DFT results

SOCl₂ on Si(111) terminated by one H atom per surface Si atom, associative (non-dissociative) adsorption at 0.87 nm⁻²; r²SCAN+rVV10 (remark: at best metastable, as a reacted form is lower in r2SCAN+rVV10); shortest nonbonded S···H distance between adsorbate S and surface H: 2.73 Å; largest adsorption-induced change in S-Cl bond length: 0.006 Å; largest adsorption-induced change in S-O bond length: 0.000 Å